Calculated properties

ordered EuCd0.5Zn0.5Ge (space group No. 156) / r²SCAN / net spin moment 2.3 μB per atom
MgV4O10·4H2O (space group P-1) / r2SCAN+U / net spin moment 0.1 μB per atom
NpKRb2F6 (space group No. 14) / r2SCAN+U / net spin moment 0.4 μB per atom
Rb2LiGdBr6 (space group Fm-3m) / r2SCAN+rVV10 / net spin moment 0.7 μB per atom
Fe2MnMgC (space group No. 123) / r²SCAN / net spin moment 0.0 μB per atom
Ni3TiSb2P6O24 (space group No. 146) / r2SCAN+U / net spin moment 0.1 μB per atom
Pt2Pd9Ni (space group No. 123) / r²SCAN / net spin moment 0.4 μB per atom
Pt3Pd2Mn3 (space group No. 65) / r²SCAN / net spin moment 0.5 μB per atom
AuS2O6F2 (space group No. 2) / r2SCAN+rVV10 / net spin moment 0.0 μB per atom
CsIrF6 (space group P-1) / r²SCAN / net spin moment 0.0 μB per atom
Co5Ba2P4 (space group No. 12) / r²SCAN / net spin moment 0.0 μB per atom
NpP2S7 (space group No. 70) / r2SCAN+rVV10 / net spin moment 0.3 μB per atom
Zn2PtIrCo2Ti2 (space group No. 115) / r²SCAN / net spin moment 0.0 μB per atom
Li2VI4 (space group Cmmm) / r2SCAN+U+rVV10 / net spin moment 0.0 μB per atom
Fe3Rh (space group Immm) / r²SCAN / net spin moment 2.4 μB per atom [lab value: Fe0.75Rh0.25 (alloy): saturation moment per atom 2.39 μB (0 K)]
Sn2Ga3Ca3O12 (space group No. 230) / r²SCAN / net spin moment 0.1 μB per atom
WNbTaTi (space group No. 35) / r²SCAN / net spin moment 0.0 μB per atom
PtIr2Ni (space group No. 99) / r²SCAN / net spin moment 0.0 μB per atom
PuCe2Cs3Te6 (space group No. 12) / r2SCAN+rVV10 / net spin moment 0.6 μB per atom
BiSnZr6 (space group No. 200) / r²SCAN / net spin moment 0.0 μB per atom
Al5TiSc4 (space group No. 123) / r²SCAN / net spin moment 0.0 μB per atom
ZnLa5Si3 (space group No. 189) / r²SCAN / net spin moment 0.2 μB per atom
InNi6Mn (space group No. 123) / r²SCAN / net spin moment 0.8 μB per atom
paraelectric hexagonal YMnO3 (space group P63/mmc) / r2SCAN+U / net spin moment 0.0 μB per atom [lab value: YMnO3 (hexagonal, P63cm): saturation moment per atom 0.04 μB (in a saturating field, average per Mn over oxygen-deficient strained film on Al2O3 with coexisting ferromagnetic and antiferromagnetic regions, SQUID magnetometry)]
Mn2Ga3 (space group P4/m) / r²SCAN / net spin moment 0.0 μB per atom
PtRu (space group No. 129) / r²SCAN / net spin moment 0.0 μB per atom
AuEuCaAs (space group No. 216) / r²SCAN / net spin moment 1.8 μB per atom
Ir6RhCr5 (space group No. 71) / r²SCAN / net spin moment 0.0 μB per atom
AgRb6Cl8 (space group No. 148) / r2SCAN+rVV10 / net spin moment 0.1 μB per atom
InPtSr6Ba2 (space group No. 225) / r²SCAN / net spin moment 0.0 μB per atom
InMn7N2 (space group No. 123) / r²SCAN / net spin moment 0.3 μB per atom
ZrScN (space group No. 156) / r²SCAN / net spin moment 0.1 μB per atom